DFT results

* α-In2Se3-type Al2Se3 monolayer, homogeneous switching at fixed lattice constants, s = 0 with the fourfold metal on the lower side and the sixfold on the upper, s the path length over all atoms: r2SCAN+rVV10 (remark: not checked against measurements) electrostatic potential discontinuity Δφ(s = 2.14 Å), upper vacuum minus lower -0.38 V, electrostatic potential discontinuity Δφ(s = 2.36 Å), upper vacuum minus lower 0.00 V
* TiC (space group Fm-3m), Ge diffusion via vacancies, occupying the C lattice site, associated with a missing C atom: optB86b-vdW on r2SCAN geometries (remark: not checked against measurements; activation energies built on it missed their lab check) barrier to long-range 3D migration 2.66 eV, highest saddle-point energy for solute jumps, relative to the most stable solute–vacancy pair 2.26 eV